Calculated properties

compound; space group; theory; static refractive index n(0); ε∞; index of refraction n for 589 nm light; static electronic birefringence; Δn(589 nm); constringence
HoO2Rb; No. 166; r2SCAN shifted to the HSE06 gap; 1.83; 3.34; 1.85; 0.060; 0.063; 43
KLaS4Si; No. 11; r2SCAN+rVV10 shifted to the HSE06 gap; 2.18; 4.73; 2.26; 0.071; 0.087; 19